Task: estimate the HSEsol result for a two-dimensional structure of PbSnTe2 (remark: doubtful).
Answer: ionization energy 4.58 eV

Q: What does GGA-PBE give for VTi2TaSi4 in Pmm2, #25?
A: The D(E) averaged from about 0.2 eV below to about 0.2 eV above EF is 0.580 states/eV per atom.

Task: estimate the GGA-PBE result for Hf2TaC3 in Immm, #71.
Answer: formation energy -0.93 eV/atom

Q: What does r²SCAN give for GeSi7 in P-4m2, #115?
A: The volume per atom is 20.4 Å^3/atom.

Q: What does r²SCAN give for LaNi2Ge2 in I4/mmm?
A: The formation energy is -0.72 eV/atom.

Q: What does r²SCAN give for MnLi2C2O6 in P21/c, #14?
A: The calculated E_CBM − E_VBM over the mesh k-points only (may exceed the true Eg, taken as 0 if below 0.1 eV) is 3.28 eV.

Task: estimate the r²SCAN result for Mn2FeCo3Ni6 in Pmm2.
Answer: D(E) averaged from about 0.4 eV below to about 0.4 eV above EF 0.661 states/eV per atom, spin polarization near the Fermi level -50.64 % and largest local magnetic moment (spin contribution) 3.537 μ_B

Task: estimate the GFN1-xTB (tight binding) result for NbMo3S5Se3 in P3m1, #156 (remark: doubtful: it relaxed to a cell whose proportions differ from the given one's by over 8%).
Answer: K0 51 GPa

Q: What does DFT-LDA give for Hg5Se2Te3 in C2, #5 ((001)-plane biaxial strain: +1.5%)?
A: The volume per atom is 30.4 Å^3/atom.

Task: estimate the SCAN result for PdPtSi2 in P21, #4.
Answer: D(E) averaged from about 0.2 eV below to about 0.2 eV above EF 0.241 states/eV per atom

Q: What does DFT-LDA give for K4Cl3Br in Pmmm, #47 ((010)-plane biaxial strain: -2.4%)?
A: The lattice constant a is 3.606 angstrom, the unit-cell parameter b is 5.327 angstrom, the unit-cell parameter c is 10.18 angstrom, the ρ is 2.909 g/cm^3, the average nearest-neighbour interatomic distance is 3.095 angstrom and the smallest first-neighbour distance of potassium is 3.051 angstrom.

Task: estimate the HSE06@PBE result for InAl2N3 in P-3m1, #164.
Answer: calculated minimum direct energy gap 3.862 eV

Task: estimate the AM05 result for Pd in Fm-3m.
Answer: D(E) averaged from about 0.2 eV below to about 0.2 eV above EF 2.150 states/eV per atom and Fermi velocity averaged over the Fermi surface 2.899 10⁵ m/s

Task: estimate the PET-OMat-S (machine-learned potential) result for SnTaS2Se2 in P3m1, #156 (remark: doubtful: it includes the strain energy of another functional's geometry).
Answer: formation energy -0.44 eV/atom

Q: What does PET-OMAD-S (machine-learned potential) give for Ti3GeO8 in Pm, #6 (under uniaxial strain of -1% in the [010] direction)?
A: The energy difference ΔE with respect to the unstrained lattice is 0.617 meV atom⁻¹ and the uniaxial stress (+ tensile, − compressive) is -1.093 GPa.

Task: estimate the GGA-PBEsol result for LiCuVO4 in Imma.
Answer: maximum first-shell O–neighbour separation r_max 2.174 angstrom

Q: What does GGA-PBE give for a two-dimensional structure of WTeSe (remark: doubtful)?
A: The CBM depth below vacuum is 4.65 eV.

Q: What does GGA-PBE give for CsCl-type SiRu (cell parameters taken from AlRu) (remark: without LO-TO splitting)?
A: The top zone-centre optical mode is 160 cm^-1.

Q: What does GFN1-xTB (tight binding) give for Si7C4Ge3 in R3m (-1.5% biaxial strain in the (0001) plane)?
A: The calculated band gap Eg is 0.00 eV.

Task: estimate the GFN1-xTB (tight binding) result for NbWS2Se2 in P-6m2 (at 1.5 GPa).
Answer: volume per atom 16.9 Å^3/atom

Task: estimate the DFT-LDA result for Sn3Zr3N8 in R-3m, #166 (remark: doubtful: it includes the strain energy of another functional's geometry).
Answer: formation energy -0.90 eV/atom

Task: estimate the GGA-PBEsol result for KScAg4O4 in I-4m2 (at 20 GPa).
Answer: CBM effective mass 0.23 m_e

Task: estimate the B3LYP result for AlIn5N6 in P3m1, #156.
Answer: calculated band gap Eg 1.35 eV

Q: What does GGA-PBE give for SrC2-II (-3% strain along the [001] axis, no transverse cell relaxation)?
A: The CBM effective mass is 0.51 m_e.